Simulation summary

CeNiAsO [P4/nmm] by r2SCAN → mean Bader effective charge QB of Ce 2.01 e, mean Bader effective charge QB of Ni 0.01 e, mean Bader effective charge QB of As -0.72 e, mean Bader effective charge QB of O -1.30 e
Na2ScInBr6 [R3] by r²SCAN+rVV10 → mean Bader effective charge QB of Na 0.88 e, mean Bader effective charge QB of Sc 1.93 e, mean Bader effective charge QB of In 0.75 e, mean Bader effective charge QB of Br -0.74 e
MoFeSb [F-43m] by r2SCAN → mean Bader effective charge QB of Mo 0.56 e, mean Bader effective charge QB of Fe -0.40 e, mean Bader effective charge QB of Sb -0.16 e
Li8AuIn2 [R-3m] by r2SCAN → mean Bader effective charge QB of Li 0.85 e, mean Bader effective charge QB of Au -2.44 e, mean Bader effective charge QB of In -2.16 e
Ba2IrGa7 [P-4m2] by r2SCAN → mean Bader effective charge QB of Ba 1.22 e, mean Bader effective charge QB of Ir -1.15 e, mean Bader effective charge QB of Ga -0.18 e
La2MgH8 [Immm] by r2SCAN → mean Bader effective charge QB of La 1.82 e, mean Bader effective charge QB of Mg 1.70 e, mean Bader effective charge QB of H -0.67 e
Ti2CrPt2CuAl2 [P-4m2] by r2SCAN → mean Bader effective charge QB of Ti 1.43 e, mean Bader effective charge QB of Cr -0.19 e, mean Bader effective charge QB of Pt -2.77 e, mean Bader effective charge QB of Cu -0.62 e, mean Bader effective charge QB of Al 1.75 e
C2H10F7N2Ta [C2/c] by r²SCAN+rVV10 → mean Bader effective charge QB of N -1.15 e, mean Bader effective charge QB of H 0.35 e, mean Bader effective charge QB of Ta 3.29 e, mean Bader effective charge QB of C 0.31 e, mean Bader effective charge QB of F -0.73 e
LaRh4Bi12 [Im-3] by r²SCAN+rVV10 → mean Bader effective charge QB of La 1.45 e, mean Bader effective charge QB of Rh -0.60 e, mean Bader effective charge QB of Bi 0.08 e
Cs4NaHf3H2F19 [P2_1/m] by r2SCAN → mean Bader effective charge QB of Cs 0.94 e, mean Bader effective charge QB of Na 0.91 e, mean Bader effective charge QB of Hf 2.92 e, mean Bader effective charge QB of H 0.75 e, mean Bader effective charge QB of F -0.79 e
Rb3TlAs2 [Ibam] by r²SCAN+rVV10 → mean Bader effective charge QB of Rb 0.73 e, mean Bader effective charge QB of Tl 0.26 e, mean Bader effective charge QB of As -1.22 e
Cu3SbS4 [P-43m] by r2SCAN → mean Bader effective charge QB of Cu 0.56 e, mean Bader effective charge QB of Sb 1.42 e, mean Bader effective charge QB of S -0.77 e
FeRh2Ir [Cm] by r2SCAN → mean Bader effective charge QB of Fe 0.72 e, mean Bader effective charge QB of Rh -0.17 e, mean Bader effective charge QB of Ir -0.38 e
Er3Ir4Ge13 [Pm-3n] by r2SCAN → mean Bader effective charge QB of Er 1.69 e, mean Bader effective charge QB of Ir -1.19 e, mean Bader effective charge QB of Ge -0.02 e
Ca2Ag4F9 [C2/c] by r2SCAN → mean Bader effective charge QB of Ag 0.89 e, mean Bader effective charge QB of Ca 1.68 e, mean Bader effective charge QB of F -0.77 e
LaYPdCu [Amm2] by r2SCAN → mean Bader effective charge QB of La 1.29 e, mean Bader effective charge QB of Y 1.56 e, mean Bader effective charge QB of Pd -1.62 e, mean Bader effective charge QB of Cu -1.23 e
Lu4PdGa12 [Im-3m] by r2SCAN → mean Bader effective charge QB of Lu 1.51 e, mean Bader effective charge QB of Pd -0.88 e, mean Bader effective charge QB of Ga -0.43 e
Y2CoP [Amm2] by r2SCAN → mean Bader effective charge QB of Y 1.56 e, mean Bader effective charge QB of Co -1.31 e, mean Bader effective charge QB of P -1.81 e
Sc6SnSe5 [C2/m] by r2SCAN → mean Bader effective charge QB of Sc 1.58 e, mean Bader effective charge QB of Sn -1.79 e, mean Bader effective charge QB of Se -1.54 e
Mn4InSnC2 [P-6m2] by r2SCAN → mean Bader effective charge QB of Mn 0.85 e, mean Bader effective charge QB of In -0.22 e, mean Bader effective charge QB of Sn -0.34 e, mean Bader effective charge QB of C -1.43 e
Zr2AsSe6 [C2/m] by r²SCAN+rVV10 → mean Bader effective charge QB of Zr 2.01 e, mean Bader effective charge QB of As 0.67 e, mean Bader effective charge QB of Se -0.78 e
Ba6AgZn5 [Cmmm] by r2SCAN → mean Bader effective charge QB of Ba 1.06 e, mean Bader effective charge QB of Ag -1.15 e, mean Bader effective charge QB of Zn -1.04 e
Ti2VB6 [P6/mmm] by r2SCAN → mean Bader effective charge QB of Ti 1.52 e, mean Bader effective charge QB of V 1.32 e, mean Bader effective charge QB of B -0.73 e
K5(CN2)3 [Im-3m] by r2SCAN → mean Bader effective charge QB of K 0.84 e, mean Bader effective charge QB of C 1.64 e, mean Bader effective charge QB of N -1.52 e